Formula	Case	Method	Remark	Result
α-cristobalite SiO2(101) slab bearing 4.9 single silanols (≡Si-OH) per square nanometer of surface	band of the O-H stretch of weakly hydrogen-bonded OH bonded to Si (the higher in wavenumber of 2 such; 2 modes per cell) at the reacting site before the step O-SiMe3* + Si2Cl6 → O-Si(SiCl3)Cl2* + SiMe3Cl (earlier: SiMe3(NMe2) binds at O-H and loses NMe2 as HNMe2; SiCl3 = trichlorosilyl), A_cell = 1.6 nm²	GGA-PBEsol	not checked against measurements	IR intensity per cell with the field normal to the surface 0.4 km/mol
pristine Ge(100) in the p(2×2) asymmetric-dimer structure	band of the skeletal bend at Ge bonded to three Ge and N (mixed with the motion of the slab's own bonds; skeletal bend at N bonded to two C and Ge; one mode per cell) at the reacting site after the step Hf(NMe2)4 → Hf(NMe2)3* + NMe2*, A_cell = 1.3 nm²	r2SCAN+rVV10	not checked against measurements; the product may have lower forms	IR intensity per cell with the field normal to the surface 0.1 km/mol
otherwise H-terminated Si(001)-2×1	band of the antisymmetric deformation of SiH3 bonded to Si (2 modes per cell) at the reacting site after the step Si2H6(g) → Si2H5* + H* (at the two atoms of one dimer (bare Si and bare Ge)), A_cell = 2.4 nm²	r2SCAN+rVV10	not checked against measurements; the product may have lower forms	IR intensity per cell with the field normal to the surface 37 km/mol
amorphous InGaZnO4 with 6.9 OH per nm²	band of the bend of OH bonded to Ga (one mode per cell) at the reacting site before the step O-H* + SiH3(NiPr2) → O-SiH3* + HNiPr2, 1.2 nm² cell	r2SCAN+rVV10	not checked against measurements; one small patch, and a learned potential made the glass	IR intensity per cell with the field normal to the surface 15 km/mol
aminated monoclinic HfO2(001), with 3.8 bridging NH2 and 3.8 bridging OH per nm²	band of the N-H stretch of weakly hydrogen-bonded NH bonded to two Hf and Si (one mode per cell) at the reacting site after the step N-H* + SiMe3(NMe2) → N-SiMe3* + HNMe2, 1.1 nm² cell	rev-vdW-DF2	not checked against measurements; the product may have lower forms	IR intensity per cell with the field normal to the surface 3.2 km/mol
hydroxylated h-La2O3(0001) (10.0 OH nm⁻²)	band of the Hf-O stretch of O bonded to Hf and three La (mixed with the La-O stretch of O bonded to Hf and three La; one mode per cell) at the reacting site before the step O-HfCl3* + H2O → O-HfCl2(OH)* + HCl (earlier: HfCl4 binds at O-H and loses Cl as HCl), A_cell = 1.2 nm²	GGA-PBEsol	not checked against measurements; one of several forms of this termination; rough, from few k-points	in-plane IR intensity per cell (x + y) 30 km/mol
bare (0001)-oriented Ru	band of the bend of CH bonded to two C and Ru (mixed with the bend of CH bonded to two C and two Ru; the 2nd highest in wavenumber of 6 such; one mode per cell) at the reacting site before the step C5H5* → C5H4* + H* (earlier: Cp is adsorbed alone), A_cell = 1.0 nm²	r2SCAN+rVV10	not checked against measurements	IR intensity per cell with the field normal to the surface 0.0 km/mol
β-Si3N4(0001) functionalized with NH2 at 6.0/nm² and NH at 6.0/nm²	band of the scissor of NH2 bonded to Hf (one mode per cell) at the reacting site before the step N-Hf(NH2)(NEtMe)2* + NH3 → N-Hf(NH2)2(NEtMe)* + HNEtMe (earlier: Hf(NEtMe)4 binds at N-H and loses NEtMe as HNEtMe, then NH3 replaces the grafted group's NEtMe with NH2, releasing HNEtMe), A_cell = 1.5 nm²	rev-vdW-DF2	not checked against measurements	IR intensity per cell with the field normal to the surface 3.4 km/mol
bare Rh(111)	band of the symmetric C-H stretch of CH3 bonded to O (one mode per cell) at the reacting site before the step OMe* → O* + CH3* (earlier: OMe is adsorbed alone), 1.0 nm² cell	GGA-PBEsol	not checked against measurements	IR intensity per cell with the field normal to the surface 17 km/mol
bare (110)-oriented Mo	band of the C-C stretch of CH3 bonded to C (one mode per cell) at the reacting site before the step Et* → CH2=CH2* + H* (earlier: Et is adsorbed alone), A_cell = 1.1 nm²	rev-vdW-DF2	not checked against measurements	IR intensity per cell with the field normal to the surface 0.1 km/mol
bare Al(111)	band of the bend of CH bonded to two C and Ru (mixed with the C-C stretch of CH bonded to two C and Ru; the 4th highest in wavenumber of 6 such; 2 modes per cell) at the reacting site after the step RuCp2 → Ru(C5H5)* + C5H5*, 1.1 nm² cell	GGA-PBEsol	not checked against measurements; the product may have lower forms	IR intensity per cell with the field normal to the surface 0.1 km/mol
bare m-ZrO2(-111)	band of the rock of CH3 bonded to Si (mixed with the antisymmetric Si-C stretch of CH3 bonded to Si; the lower in wavenumber of 2 such; 2 modes per cell) at the reacting site after the step SiMe3(NMe2) → SiMe3* + NMe2*, A_cell = 1.3 nm²	r2SCAN+rVV10	not checked against measurements; the product may have lower forms	IR intensity per cell with the field normal to the surface 0.7 km/mol
bare (111)-oriented Ir	band of the antisymmetric deformation of CH3 bonded to Al and Ir (the lower in wavenumber of 2 such; one mode per cell) at the reacting site before the step Cl* + AlMe2* → AlMe2Cl (earlier: AlMe2Cl monomer dissociates at its bond to Cl), A_cell = 1.0 nm²	r2SCAN+rVV10	not checked against measurements	IR intensity per cell with the field normal to the surface 0.0 km/mol